formula  symmetry  system  functional  remark  result
CsCl-type HoRh  -  (100) surface, terminated by Rh over Ho  DFT-r2SCAN  -  vacuum work function 4.05 eV
monoclinic SbAs3Te6  P21/m, no. 11  point defect V_{Te}, site multiplicity 2, Wyckoff letter e, coordinates 0.57 0.25 0.9  r²SCAN+rVV10 with HSE06 band edges  further charges may be stable  (+2/0) level relative to the valence band maximum 0.47 eV; (+2/0) level's depth below the conduction band minimum 0.19 eV
zinc-blende indium phosphide  -  point defect Ba_{In}  r²SCAN+rVV10 with HSE06 band edges  -  emission FWHM at 300 K for hole capture in charge state -1 0.32 eV
chalcopyrite-type zinc tin phosphide  -  point defect V_{Zn}, optimal growth conditions for forming the defect  r²SCAN with HSE06 band edges  further charges may be stable  midgap formation energy 1.83 eV